At the RPBE level, an unsaturated bond on a Si atom bonded to three C atoms, close to the interface of SiO₂ on 4H-SiC(11-20) (0.8 Å into the 4H-SiC from interface 1, total charge 0, reaction: Si-H + H′2 → Si-H′ + HH′) (remark: one path at one site in one model; an end point may not be fully relaxed; the path dips below its end; the products have a lower arrangement; the same calculation in HSE06 missed its lab check) shows a reverse reaction barrier of 2.42 eV and a reaction energy of 0.16 eV.
At the RPBE//r2SCAN+rVV10 level, the etch step *AlCl + Cl2(g) → *AlCl-Cl + Cl (on 1 Al), where Cl is shared with Al (Cl2 splitting its Cl-Cl bond; once the site has reacted with 1 Cl2) on (10-10) face of AlN with no preadsorbed species (periodic slab with a lateral area of 0.93 nm²) (remark: not checked against measurements; a higher saddle may lie on the way; a lower path may exist; a spin crossing wasn't calculated; the product is barely a minimum; the saddle covers only a later part of the step; the saddle covers only part of the step) shows a reverse barrier height of 0.02 eV.
At the HSE06-D3(BJ)//r2SCAN+rVV10 level, the etch step (*N)3Si(NH2) + HF(g) + H2O(g) → (*N)2SiF(NH2) + *NH + H2O(g) (HF breaking the Si-N back bond, with H2O as the proton's relay) on a-Si₃N₄ with 4.3 NH₂/nm² and 4.3 NH/nm² (Si center with Si-N distances of 1.73, 1.73, 1.79 and 1.79 Å before reaction, 1.79 Å bond cleaved, 1.16 nm² simulation cell) (remark: r2SCAN+rVV10 missed its lab check on barriers; a higher saddle may lie on the way; a lower path may exist; its edge-sharing tetrahedra may be unusually reactive; one patch of a glass that a learned potential made; one site of one small amorphous model; the product has a lower form; the surface is metastable, as it has a lower form) shows an energy barrier for the back reaction from the adsorbed product complex of 0.66 eV.
At the LC-ωPBE level, a Ge dangling bond (backed by two Ge and one O) near the interface of Al2O3 on Ge(001) (0.9 Å into the Ge from interface 1, the upper (001) face of Ge against Al2O3, total charge 0, reaction: Ge• + HF → Ge-F + H) (remark: one path at one site in one model; the released atom ends up bonded, not free; the products have a lower arrangement; not checked against measurements) shows a reverse reaction barrier of 1.24 eV.
According to r2SCAN, an O vacancy near the interface of orthorhombic HfO2(100) on amorphous Al2O3 (0.0 Å into the amorphous Al2O3 from interface 1, total charge +1, reaction: H in the O vacancy → the vacancy + H on a nearby anion) (remark: one path at one site in one model; the products have a lower arrangement; not checked against measurements) has a reverse reaction barrier of 0.04 eV and a reaction energy of 2.66 eV.
According to rev-vdW-DF2//r2SCAN+rVV10, the reaction O-H* + O-SiH3* → (O)2SiH2* + H2 (later ligand exchange; following O-H* + SiH3(NiPr2) → O-SiH3* + HNiPr2; the grafted Si is bonded to two O of the surface) on (-111) surface of monoclinic HfO₂, hydroxylated with 2.3 terminal and 2.3 bridging OH per nm² (periodic cell with a 1.31 nm² cross section) (remark: r2SCAN+rVV10 missed its lab check on barriers; a higher saddle may lie on the way; the saddle covers only a later part of the step; the saddle covers only part of the step) has a back-reaction barrier from the surface-bound products of 0.16 eV.
At the rev-vdW-DF2//r2SCAN+rVV10 level, the reaction O-H* + O-AlBr2* → (O)2AlBr* + HBr (later ligand exchange; following O-H* + AlBr3 → O-AlBr2* + HBr; the grafted Al is bonded to one O and one OH of the surface) on amorphous SiO₂ with an areal OH density of 4.1 groups/nm² (1.45 nm² slab cell) (remark: r2SCAN+rVV10 missed its lab check on barriers; one patch of a glass that a learned potential made; other bonds change too) shows a reverse barrier height with respect to the products in their adsorbed state of 0.34 eV and an overall activation energy, largest rise from any state to a later one, with desorption included of 1.66 eV.
At the RPBE//r2SCAN+rVV10 level, the etch step O3(g) → O (on 1 S) + O2 (near the surface, with no covalent bond to it) (O3 breaking its O-O bond) on 1L WS₂ (lateral cell area of 1.39 nm²) (remark: not checked against measurements; a spin crossing wasn't calculated; its electronic state is in doubt) shows an activation energy of the reverse reaction of 2.40 eV.